Computed values

Calculations on theta-CuGa2 (space group P4/mmm) with DFT-PBEsol yield a lattice constant a of 2.801 Å, a lattice constant c of 5.755 Å, a density of 7.465 g/cm³, a mean distance to the nearest neighbour of 2.512 Å and a shortest distance between two atoms of 2.484 Å. When it is measured, a = 2.83, c = 5.84 Å (tetragonal, 3-atom cell).

With DFT-PBEsol, we obtain for Ge5Si3 (space group P3m1) a lattice constant a of 3.943 Å and a lattice constant c of 12.94 Å.